β-ZrF4(-111), reaction Zr* + 4 F* + 3 HCOOH(g) → Zr vacancy + ZrF(HCOO)3(g) + 3 HF(g) at a top Zr atom (originally bonded to 6 F), 1.80 nm² cell; ωB97M-V//r²SCAN+rVV10 (remark: r2SCAN+rVV10 missed its lab check on which materials etch); overall ΔE per removed atom 3.20 eV
GaF3(01-12) with one added GaF3 unit, reaction Ga* + 3 F* + SiBr4(g) → GaF2Br(g) + SiFBr3(g) at the added Ga atom (originally bonded to 6 F), 2.01 nm² cell; r²SCAN+rVV10 (remark: this method missed its lab check on which materials etch); overall ΔE per removed atom 1.88 eV